DFT results

clean monoclinic HfO2(-111) slab, surface Hf atom (bonded to 6 O, and to Cl of the adsorbate; 1.3 Å below the adsorbate-free surface's top heavy atom; one of 4 alike) beside reacted SiCl4 (split into Cl3Si (on Hf and O) and Cl (on Hf)), θ = 0.76 nm⁻² by r²SCAN ΔSCF on r²SCAN+rVV10 geometries (remark: its lab check passed, but had no case like this; its calibration, in a metal, may not carry over; other products may be lower; less sure for a transition metal in a compound) -> Hf 4f7/2 XPS peak position on a binding-energy scale zeroed at the adsorbate-free surface's vacuum level and calibrated with one measured line 21.69 eV
reaction Co(OH)(g) + e⁻ → Co⁻(g) + OH(g) by CCSD(T)//ωB97X-D3(BJ) (remark: not checked against measurements) -> minimum energy thermochemically required for the reaction at 0 K 2.71 eV
Au cluster with 6 atoms on W(110), no reaction with the surface by PBEsol (remark: the same calculation in r2SCAN+rVV10 missed its lab check; a larger cell may hold a lower, longer shape) -> energy of the heaped or upright form less the flat-lying form 0.83 eV
bare (100) face of TiN, reaction [C4H12NSi]* + Zr(NMe2)4 → NMe2* + [C4H12NSi]Zr(NMe2)3* (Zr(NMe2)4 = tetrakis(dimethylamido)zirconium) at a full inhibitor layer of bis(dimethylamino)dimethylsilane (bound by SiMe2(NMe2)2 → SiC4H12N* + C2H6N*; 1.1 per nm²), supercell area of 1.78 nm² by r²SCAN+rVV10 (remark: not checked against measurements; a higher saddle may lie on the way; from a constrained structure, not a true saddle) -> apparent activation energy relative to the separated reactants 1.96 eV, activation barrier from the adsorbed state 2.83 eV